Simulation summary

formula  symmetry  case  method  remark  result
LaYFe2CSi2  Cm  +2.4% uniaxial deformation along [010], cell otherwise fixed  HSE  -  density of states within about 0.2 eV of the Fermi energy 0.274 states/eV per atom; strain energy Es 7.942 meV atom⁻¹; uniaxial tensile stress (negative in compression) 6.380 GPa
Ba4Ni  Fdd2  under biaxial strain of +2% in the (001) plane, other dimensions fixed  GAM  -  density of states within about 0.2 eV of the Fermi energy 0.951 states/eV per atom; strain energy Es 2.957 meV atom⁻¹; avg. in-plane stress (+ = tension) 0.546 GPa
TaTe2  Fmm2  -  MS1  -  density of states within about 0.2 eV of the Fermi energy 0.855 states/eV per atom; ⟨vF⟩ 2.845 10⁵ m/s
CoNi2Cu2Al5  P4mm  -  MS1  -  density of states within about 0.2 eV of the Fermi energy 0.282 states/eV per atom; spin polarization P close to the Fermi level 0.69 %; maximum local spin moment 0.883 Bohr magnetons
Nb2PtCo3  R-3m  +1% uniaxial strain along [1-100]  GGA-PBEsol  -  density of states within about 0.2 eV of the Fermi energy 1.510 states/eV per atom; strain energy Es 1.336 meV atom⁻¹; uniaxial tensile stress (negative in compression) 3.228 GPa
La2HfRh4Si3  P-4m2  -  GGA-PBEsol  -  density of states within about 0.2 eV of the Fermi energy 0.490 states/eV per atom
LaPtAl  C2/m  on the lattice of LaNiAl  r²SCAN+rVV10  -  density of states within about 0.2 eV of the Fermi energy 0.438 states/eV per atom
CaPb3  Pm-3m  -  GGA-PBEsol  doubtful  density of states within about 0.2 eV of the Fermi energy 0.493 states/eV per atom; ⟨vF⟩ 4.934 10⁵ m/s